Q: What does HSE06 give for an O vacancy near the interface of monoclinic HfO2(001) on amorphous SiO2 (0.8 Å into the monoclinic HfO2 from interface 2) (remark: one site in one model; a lower state of another sort isn't counted; this method missed its lab check)?
A: The (+2/+1) charge transition level above the VBM of monoclinic HfO2 is 3.65 eV.